1. spinel ZnIn2O4 (Fd-3m), +2% uniaxial strain along [111]: PBE calculated bandgap energy 1.1 eV
2. orthorhombic MoWO6 (Cmcm), Cmcm order with 67% unlike pairs: revPBE calculated bandgap energy 0.2 eV
3. tetragonal HfZrO4 (P4/mmm), on the lattice of ZrTiO4: PBE calculated bandgap energy 3.5 eV
4. Lu3Ru2 (P63/m): PBE calculated bandgap energy 0.0 eV